| Crystal | Space group | Method | Remark | Formation energy [eV atom⁻¹] |
|---|---|---|---|---|
| ZnBeTe2 | Cm | DFT (LDA) | doubtful: it includes the strain energy of another functional's geometry | -0.36 |